First-principles data

r2SCAN on r2SCAN+rVV10 geometries predicts that a surface Ge atom (bonded to 2 H and 2 Si; 0.1 Å above the adsorbate-free surface's top heavy atom) beside intact adsorbed NH on Si0.5Ge0.5(100)-(2×1), with one H on each dimer atom (coverage 0.82 per nm²) (remark: one random arrangement of the alloy; at best metastable, as a reacted form is lower; a bond of the surface opens) has a ground-state Bader charge of Ge of 0.37 e and a final-state Bader charge of Ge, including the core-hole charge of -0.06 e.

r²SCAN gives In on Ge's site next to interstitial H in diamond-cubic Ge [Fd-3m] (at the measured lattice, charge 0, atom: Ge with 1 H at 1.57 Å and 3 Ge at 2.43 Å, 1.6 Å from the defect) a ground-state Bader charge of Ge of 0.22 e and a Δq_Bader(Ge) relative to the pristine bulk of 0.22 e.

r²SCAN gives vacancy-assisted Ge migration in HfC (hafnium carbide) [Fm-3m] (on Hf's site, paired with a vacancy of Hf) a q_Bader(Ge) at the transition state of 1.34 e, a Ge magnetic moment at the saddle point of 0 μB, a defect relaxation volume in the saddle-point configuration of 3.0 Å3 and a shortest Ge-C interatomic distance at the saddle point of 1.92 Å.

r²SCAN gives an added Ge atom in Ti3SiC2 [P63/mmc] (having taken the site of one Si, which it pushed off) a Bader charge on Ge of -0.99 e, a local magnetic moment on Ge of 0 μB, a defect relaxation volume of 10.9 Å3, a shortest germanium-titanium distance of 2.69 Å and a shortest germanium-silicon distance of 3.00 Å.